Compound	Symmetry	System	Theory	Remark	Result
tetragonal Al$_{4}$SbAsBi$_{2}$	P$\bar{4}$m2, tetragonal	1 + 1 superlattice	revPBE	-	effective mass of electrons 0.04 mₑ
ZrS2	-	sheet, two layers, parallel, S over a deeper S	rSCAN	-	calculated E$_{g}$ 1.3 eV
Pt2SSeTe2	P3m1	(2+2) SL	DFT (PBE)	doubtful: it includes the strain energy of another functional's geometry	heat of formation -0.3 eV/atom
Al2SbAs	P-4m2	1 + 1 superlattice	PET-OMAD-S+D3(BJ) (machine-learned potential)	-	VRH shear modulus G 32.41 GPa; aggregate Young's modulus Y (VRH) 82.85 GPa